Simulation summary

We ran rev-vdW-DF2//r2SCAN+rVV10 on the reaction O(surface) + H2S(g) → S(surface) + H2O(g) on pristine a-Al2O3 after substitution of S for 7.2 O/nm² (A = 1.11 nm² per surface cell) (remark: not checked against measurements; a rebuilt layer, which a real surface needn't reach; one patch of a glass that a learned potential made) and found that its ΔEr averaged over coverage from 0 to this value is 0.61 eV and its mean reaction energy between 5.4 nm⁻² and this coverage is 0.84 eV. When the reaction HCl(g) → HCl(surface, split or whole) on GaN(0001) (0.75 ML NH2 and 0.25 ML NH3 filling the Ga top sites) + 1.9 HCl adsorbed per nm² (A = 1.05 nm² per surface cell) is calculated with rev-vdW-DF2//r2SCAN+rVV10 (remark: not checked against measurements; a rebuilt layer, which a real surface needn't reach; the polar slab has an unscreened field), the ΔEr averaged over coverage from 0 to this value is -1.46 eV and the mean reaction energy between 1.0 nm⁻² and this coverage is -1.61 eV. We ran r2SCAN+rVV10 on the reaction N(surface) + 3 HF(g) → 3 F(surface) + NH3(g) on rearranged form of amorphous Si3N4 with F and NH, after replacing 2.6 N per nm² by 3 F each (A = 1.16 nm² per surface cell) (remark: not checked against measurements; a rebuilt layer, which a real surface needn't reach; its edge-sharing tetrahedra may be unusually reactive; one patch of a glass that a learned potential made) and found that its mean reaction energy between 1.7 nm⁻² and this coverage is -3.15 eV. When the reaction O(g) → O(surface) on CoSi2(111) with Si–Co–Si trilayer termination and 24.6 O atoms nm⁻² adsorbed on the initially clean surface (A = 1.10 nm² per surface cell) is calculated with RPBE//r2SCAN+rVV10 (remark: not checked against measurements; a rebuilt layer, which a real surface needn't reach; the slab may be too thin), the ΔEr averaged over coverage from 0 to this value is -6.41 eV. When the reaction Cl(g) → Cl(surface) on (2×1) O/W(110) surface (1/2 ML O in 3-fold hollows) with an additional 10.6 adsorbed Cl per nm² (A = 1.13 nm² per surface cell) is calculated with rev-vdW-DF2//r2SCAN+rVV10 (remark: r2SCAN+rVV10 missed its lab check; a rebuilt layer, which a real surface needn't reach), the ΔEr averaged over coverage from 0 to this value is -2.99 eV. When the reaction Br(g) → Br(surface) on GaAs (110) surface, bare before adsorption, with 3.0 × 10¹⁴ Br atoms/cm² adsorbed (A = 1.35 nm² per surface cell) is calculated with RPBE//r2SCAN+rVV10 (remark: r2SCAN+rVV10 missed its lab check on metals; a rebuilt layer, which a real surface needn't reach), the ΔEr averaged over coverage from 0 to this value is -2.35 eV. We ran rev-vdW-DF2//r2SCAN+rVV10 on the reaction HBr(g) → HBr(surface, split or whole) on previously adsorbate-free (110) face of rutile-structure GeO2 loaded with 2.8 HBr per square nanometer (A = 1.07 nm² per surface cell) (remark: not checked against measurements; sensitive to the slab's thickness) and found that its ΔEr averaged over coverage from 0 to this value is -1.62 eV and its mean reaction energy between 1.9 nm⁻² and this coverage is -1.56 eV. We ran RPBE//r2SCAN+rVV10 on the reaction 1/2 F2(g) → F(surface) on F/Ru(10-10) with 17.4 F atoms nm⁻² adsorbed on the originally clean surface (A = 0.92 nm² per surface cell) (remark: r2SCAN+rVV10 missed its lab check; a rebuilt layer, which a real surface needn't reach; its electronic state is in doubt; r2SCAN+rVV10's magnetism here may be an artefact) and found that its ΔEr averaged over coverage from 0 to this value is -2.42 eV and its mean reaction energy between 13.1 nm⁻² and this coverage is -1.90 eV.